Simulation summary

Formula	Symmetry	Theory	Result
NpI4	C2/c	r2SCAN+rVV10	electron effective mass m* 31.00 mₑ
hexagonal In2Zn2S5	P63mc, No. 186	r2SCAN+rVV10 shifted to the HSE06 gap	refractive index extrapolated to infinite wavelength 2.63; optical dielectric constant 6.89; real refractive index (589 nm) 2.87; long-wavelength birefringence 0.193; Δn at 589 nm 0.264; direct-transition absorption onset at α = 1 × 10⁴ cm⁻¹ 0.95 eV